Computed values

Calculations on gaseous ZrCp(NH2)2⁺ (singlet, cation of: diamido(cyclopentadienyl)zirconium) with ωB97X-D3(BJ) yield a ZPE of 3.682 eV.
With ωB97X-D3(BJ), we obtain for gaseous NbFCl4 (name: tetrachlorofluoroniobium) a ZPE of 0.213 eV, a lowest normal-mode frequency (harmonic) of 65 cm⁻¹ and a maximum harmonic wavenumber ν̃_max of 672 cm⁻¹.
Calculations on gaseous WOCl4(SMe2)⁻ (doublet, anion of: tetrachloro(dimethyl sulfide)oxotungsten) with ωB97X-D3(BJ) yield a ZPE of 2.360 eV.
With ωB97X-D3(BJ), we obtain for gaseous GaH2(OiPr) (name: dihydrido(isopropoxo)gallium) a ZPE of 3.056 eV.
Calculations on gaseous SeCl(NEtMe)⁻ (doublet, in loosely held pieces, anion of: chloro(ethylmethylamido)selenium) with ωB97X-D3(BJ) yield a ZPE of 3.042 eV.
With ωB97X-D3(BJ), we obtain for gaseous SiF3(acac) (name: (acetylacetonato)trifluorosilane) a ZPE of 3.392 eV.
Calculations on gaseous WO(OH)2⁺ (doublet, cation of: dihydroxooxotungsten) with ωB97X-D3(BJ) yield a ZPE of 0.800 eV, a lowest normal-mode frequency (harmonic) of 103 cm⁻¹ and a maximum harmonic wavenumber ν̃_max of 3838 cm⁻¹.
With ωB97X-D3(BJ), we obtain for gaseous HfO(OH)2⁺ (doublet, cation of: dihydroxooxohafnium) a ZPE of 0.766 eV, a lowest normal-mode frequency (harmonic) of 115 cm⁻¹ and a maximum harmonic wavenumber ν̃_max of 3911 cm⁻¹.
Calculations on gaseous Ru(CO)2(PF3)⁺ (doublet, cation of: dicarbonyl(trifluorophosphine)ruthenium) with ωB97X-D3(BJ) yield a ZPE of 0.761 eV.
Calculations on gaseous Zn(iPr)2⁺ (doublet, cation of: diisopropylzinc) with ωB97X-D3(BJ) yield a ZPE of 5.013 eV.
Calculations on gaseous P(OEt)2⁺ (singlet, cation of: diethoxophosphorus) with ωB97X-D3(BJ) yield a ZPE of 3.920 eV.
Calculations on gaseous Co(OH)2⁻ (triplet, anion of: dihydroxocobalt) with ωB97X-D3(BJ) yield a ZPE of 0.658 eV, a lowest normal-mode frequency (harmonic) of 152 cm⁻¹ and a maximum harmonic wavenumber ν̃_max of 3854 cm⁻¹.
Calculations on gaseous PdO(OH) (name: hydroxooxopalladium) with ωB97X-D3(BJ) yield a ZPE of 0.384 eV.
Calculations on gaseous BiI3⁻ (doublet, anion of: bismuth triiodide) with ωB97X-D3(BJ) yield a ZPE of 0.031 eV.
Calculations on gaseous TeOF4 (name: tetrafluorooxotellurium) with ωB97X-D3(BJ) yield a ZPE of 0.344 eV, a lowest normal-mode frequency (harmonic) of 92 cm⁻¹ and a maximum harmonic wavenumber ν̃_max of 944 cm⁻¹.
With ωB97X-D3(BJ), we obtain for gaseous AlH(NCO)⁺ (singlet, cation of: hydrido(isocyanato)aluminium) a ZPE of 0.565 eV, a lowest normal-mode frequency (harmonic) of 102 cm⁻¹ and a maximum harmonic wavenumber ν̃_max of 2415 cm⁻¹.